Simulation summary

Task: estimate the GGA-PBEsol result for PdCuZn2 (Fm-3m).
Answer: average volume per atom 13.1 Å^3/atom

Q: What does OFR2 give for CdScAu2Si2 (P-6m2, no. 187)?
A: The N(E) within ~0.2 eV of EF is 0.314 states/eV per atom.

Q: What does HSE06 hybrid DFT give for AlGa3TiO8 (Cm, no. 8) (at 5 GPa)?
A: The calculated E_gap is 4.38 eV.

Q: What does HSE06 hybrid DFT give for CoPt2Ni (P4/mmm, no. 123)?
A: The N(E) within ~0.2 eV of EF is 0.427 states/eV per atom, the spin polarization around the Fermi energy is -54.58 % and the largest on-site spin moment is 2.439 μ_B.

Task: estimate the HSE06 hybrid DFT result for BaNi3 (R-3m, no. 166) (+1% uniaxial strain along [0001]).
Answer: wavenumber of the lowest-lying optical phonon at the Brillouin zone centre (negative if imaginary) -174.6 cm-1

Q: What does r²SCAN+D3(BJ) give for YSeI (Pmmn) (-2% biaxial strain in the (001) plane)?
A: The average volume per atom is 35.0 Å^3/atom.

Q: What does DFT-LDA give for YAgSeS (P3m1, no. 156)?
A: The average volume per atom is 23.0 Å^3/atom.

Q: What does GGA-PBEsol give for L21 ZrPd2Al (+2% biaxial strain in the (001) plane) (remark: without LO-TO splitting)?
A: The ω_max(Γ) is 260 cm-1.